Simulation summary

Within PBEsol on HSE06 geometries, Ga on Al's site next to Mg on Al's site in α-Al2O3 in R-3c (charge +1, spin 1, about C1 symmetry, nucleus: O with 3 Al at 1.88 to 2.06 Å and 1 Mg at 2.34 Å, with the most spin) is found to have a ¹⁷O isotropic hyperfine coupling constant of -11.7 MHz, an electron–nuclear dipolar coupling constant T for ¹⁷O (A∥ = A_iso + 2T) of -36.8 MHz, an electric quadrupole interaction constant eQV_zz/h of O-17 of -6.88 MHz and a net spin within the atom's Voronoi cell of 0.481 electrons.